DFT results

r²SCAN run on Ga2 Nb2 Zr1 (space group P4/mbm) finished: electric field gradient Vzz at Zr = 2.91 ×10²¹ V/m², asymmetry parameter of the electric field gradient at Zr = 0.00, absolute value of eQV_zz/h at the zirconium nucleus = 12.4 MHz, highest zero-field quadrupole resonance frequency of the Zr nuclei = 3.71 MHz, electric field gradient Vzz at Nb = -4.19 ×10²¹ V/m², asymmetry parameter of the electric field gradient at Nb = 0.43
r2SCAN+rVV10 run on La4 P1 Rh1 Se2 (space group P2/m) finished: electric field gradient Vzz at Rh = 10.1 ×10²¹ V/m², asymmetry parameter of the electric field gradient at Rh = 0.01, electric field gradient Vzz at P = -1.19 ×10²¹ V/m², asymmetry parameter of the electric field gradient at P = 0.88